Compound; System; Theory; Remark; Initial-state Zn 1s binding energy relative to the average for zinc in the defect-free film [eV]; Initial-state Zn 1s core-level shift (CLS) from the same atom's binding energy in the pristine structure [eV]
low-density a-InGaZnO4 model with ρ = 4.75 g·cm⁻³; "Zn atom (bonded to 3 O; 3.50 Å from the defect) at an O vacancy (charge 0; the missing O was bonded to 1 In and 2 Ga; nearest metals Ga at 1.5 Å, In at 1.9 Å, Ga at 2.7 Å, Zn at 3.2 Å and Zn at 3.3 Å)"; DFT (r2SCAN); "not checked against measurements; a learned potential made the glass; with the core hole its sign may differ"; 0.65; -0.10